DFT results

Task: estimate the HSE06 result for Re on Mo's site in 2H-MoTe2 (space group P63/mmc) (remark: spin-orbit coupling matters here, and is left out; less sure for a partly filled d or f shell).
Answer: (0/+) level relative to the valence band maximum 0.74 eV, donor ionization energy (0/+) 0.47 eV, acceptor ionization energy (-/0) 1.05 eV and (-/0) level's depth below the conduction band minimum 0.16 eV

Q: What does G0W0 from r2SCAN + r2SCAN relaxation energies give for W on the Si site (W_Si) in zinc blende SiC (remark: spin-orbit coupling matters here, and is left out; less sure for a partly filled d or f shell; not converged with the cell's size; not checked against measurements)?
A: The (+/2+) level relative to the valence band maximum is 1.27 eV.

Task: estimate the HSE06 result for O interstitial in low-density amorphous InGaZnO4 (5.24 g/cm³) (site forming a peroxide in charge state 0, one O bonded to Ga (1.89 Å) and Zn (2.11 Å), the other to Ga (1.93 Å) and Zn (2.18 Å)) (remark: a learned potential made the glass; not checked against measurements, and a related check on crystals missed; one site in one model).
Answer: (2-/0) level relative to the valence band maximum 1.40 eV

Task: estimate the r2SCAN with HSE06 band edges result for interstitial Ti (Ti_i) in monoclinic HfO2 (remark: a lower state may be missing; less sure for a partly filled d or f shell; the host's gap may be too narrow).
Answer: (+/2+) level relative to the valence band maximum 3.98 eV, (+/2+) level's depth below the conduction band minimum 1.71 eV, (0/+) level relative to the valence band maximum 4.72 eV, donor ionization energy (0/+) 0.97 eV, acceptor ionization energy (-/0) 4.96 eV and (-/0) level's depth below the conduction band minimum 0.72 eV

Task: estimate the r2SCAN with HSE06 band edges + a hydrogenic model with r2SCAN's band mass result for I on the As site (I_As) in zinc blende GaAs (space group F-43m, No. 216) (remark: spin-orbit coupling matters here, and is left out).
Answer: (+/2+) level relative to the valence band maximum 1.33 eV, (+/2+) level's depth below the conduction band minimum 0.02 eV, (0/+) level relative to the valence band maximum 1.35 eV and donor ionization energy (0/+) 0.01 eV

Q: What does DD-RSH-CAM give for Ru on the Ge site (Ru_Ge) in rhombohedral GeTe (remark: spin-orbit coupling matters here, and is left out; less sure for a partly filled d or f shell; a charge may not be stable; this method missed its lab check)?
A: The (3-/0) level relative to the valence band maximum is 0.35 eV and the (3-/0) level's depth below the conduction band minimum is 0.20 eV.

Task: estimate the DD-r2SCAN result for interstitial C in beta-Ga2O3 (space group C2/m) (net spin 1 μB at charge +1 and 0 μB at charge 0, in a metastable form at charge +1) (remark: one charge is never the lowest (negative U)).
Answer: (0/+) level relative to the valence band maximum 3.58 eV and donor ionization energy (0/+) 1.96 eV

Q: What does PBEsol on r2SCAN geometries give for an extra Mo atom in borosilicate glass with four B to 15 Si (mean over cells' lowest sites) (remark: not checked against measurements; the glass is a bond-switching model; inside a band)?
A: The (2+/3+) level relative to the valence band maximum is -0.09 eV.

Task: estimate the HSE06 result for interstitial P (P_i) in Al7BN8 (space group Cm, No. 8) (chemically ordered alloy) (remark: a lower state may be missing; the host's gap may be too narrow; this method missed its lab check).
Answer: (+/3+) level relative to the valence band maximum 2.63 eV, (+/3+) level's depth below the conduction band minimum 2.43 eV, (3-/-) level relative to the valence band maximum 4.07 eV and (3-/-) level's depth below the conduction band minimum 0.98 eV

Task: estimate the DD-RSH-CAM result for Ir on Si's site in beta-Si3N4 (space group P63/m) (remark: spin-orbit coupling matters here, and is left out; less sure for a partly filled d or f shell).
Answer: (4-/2-) level relative to the valence band maximum 4.95 eV and (4-/2-) level's depth below the conduction band minimum 1.93 eV

Q: What does rev-vdW-DF2 give for W-site Na in free-standing 2H-WSe2 single layer (remark: such values missed their lab check)?
A: The (2-/-) level relative to the valence band maximum is 1.73 eV, the (2-/-) level's depth below the conduction band minimum is -0.13 eV and the vacuum-referenced (-1/-2) charge transition level is -3.58 eV.

Task: estimate the r2SCAN+rVV10 with HSE06 band edges result for Ge on the Mo site (Ge_Mo) in 2H-MoS2 (space group P6_3/mmc, No. 194).
Answer: acceptor ionization energy (-/0) 0.36 eV, (-/0) level's depth below the conduction band minimum 1.11 eV, (2-/-) level relative to the valence band maximum 0.86 eV and (2-/-) level's depth below the conduction band minimum 0.61 eV

Task: estimate the DD-RSH-CAM result for Al on the Hf site (Al_Hf) in hafnon (HfSiO4) (remark: this method missed its lab check).
Answer: (-/+) level relative to the valence band maximum 2.13 eV and (-/+) level's depth below the conduction band minimum 6.73 eV

Q: What does HSE06 give for Ag on the Zr site (Ag_Zr) in t-ZrO2 (remark: less sure for a partly filled d or f shell; the host's gap may be too narrow)?
A: The (2-/-) level relative to the valence band maximum is 1.76 eV, the (2-/-) level's depth below the conduction band minimum is 3.98 eV, the (3-/2-) level relative to the valence band maximum is 2.41 eV and the (3-/2-) level's depth below the conduction band minimum is 3.33 eV.

Q: What does HSE06 give for B on Sn's site in free-standing monolayer 1T-SnS2 (remark: such values missed their lab check)?
A: The (-/+) level relative to the valence band maximum is 1.74 eV, the (-/+) level's depth below the conduction band minimum is 0.79 eV and the vacuum-referenced (+1/-1) charge transition level is -5.70 eV.

Q: What does rev-vdW-DF2 give for a single CO-for-Se substitution in freestanding 1L InSe (remark: the same atoms are lower as another defect; such values missed their lab check)?
A: The (2-/-) level relative to the valence band maximum is 2.15 eV, the (2-/-) level's depth below the conduction band minimum is -0.69 eV and the vacuum-referenced (-1/-2) charge transition level is -4.01 eV.

Q: What does G0W0 from r2SCAN + r2SCAN relaxation energies give for Ni on the B site (Ni_B) in zinc blende BAs (remark: less sure for a partly filled d or f shell; not converged with the cell's size; not checked against measurements)?
A: The (0/+) level relative to the valence band maximum is 0.36 eV.

Q: What does DD-RSH-CAM give for P on O's site in rutile GeO2 (space group P42/mnm) (remark: an unsure finite-size correction; the host's gap may be too wide; this method missed its lab check)?
A: The (3+/5+) level relative to the valence band maximum is 3.10 eV and the (3+/5+) level's depth below the conduction band minimum is 2.14 eV.

Q: What does HSE06 give for O adatom on freestanding monolayer 1T-PtS2 (remark: the defect holds the carrier little better than the perfect sheet does; such values missed their lab check)?
A: The (0/+) level relative to the valence band maximum is -0.21 eV, the donor ionization energy (0/+) is 2.90 eV, the vacuum-referenced (+1/0) charge transition level is -7.23 eV, the acceptor ionization energy (-/0) is 2.85 eV, the (-/0) level's depth below the conduction band minimum is -0.17 eV and the vacuum-referenced (0/-1) charge transition level is -4.16 eV.

Task: estimate the dielectric-dependent range-separated hybrid r2SCAN result for C_Se in free-standing monolayer Janus 2H-MoSSe (remark: such values missed their lab check).
Answer: acceptor ionization energy (-/0) 1.65 eV, (-/0) level's depth below the conduction band minimum 0.94 eV and vacuum-referenced (0/-1) charge transition level -4.68 eV

Task: estimate the r2SCAN result for zinc at the boron position in zinc blende BN (in its lowest form at each charge) (remark: not checked against measurements).
Answer: acceptor ionization energy (-/0) 0.57 eV, pressure coefficient of the (0/-1) transition level relative to the valence band maximum 3 meV/GPa and pressure coefficient of the (0/-1) transition level relative to the conduction band, as depth below the CBM 1 meV/GPa

Q: What does DD-RSH-CAM give for Hf on Al's site in α-Al2O3 (space group R-3c) (remark: spin-orbit coupling matters here, and is left out; less sure for a partly filled d or f shell; the host's gap may be too wide; this method missed its lab check)?
A: The (0/+) level relative to the valence band maximum is 8.05 eV, the donor ionization energy (0/+) is 1.93 eV, the acceptor ionization energy (-/0) is 8.73 eV, the (-/0) level's depth below the conduction band minimum is 1.25 eV, the (3-/-) level relative to the valence band maximum is 9.26 eV and the (3-/-) level's depth below the conduction band minimum is 0.72 eV.

Q: What does r2SCAN give for a N-on-Al antisite defect (N_Al) in 2H-AlN (overall spin moment 1 μB when the defect charge is +1, 0 μB when it is 0) (remark: this method missed its lab check)?
A: The (0/+) level relative to the valence band maximum is 1.73 eV and the donor ionization energy (0/+) is 3.18 eV.

Task: estimate the DD-r2SCAN result for Ru on Ga's site in wurtzite GaN (space group P63mc) (net spin 3 μB at charge 0 and 4 μB at charge -1, in a metastable form at charge 0) (remark: a lower electronic state was found; the spin is unsure).
Answer: acceptor ionization energy (-/0) 2.60 eV and (-/0) level's depth below the conduction band minimum 1.09 eV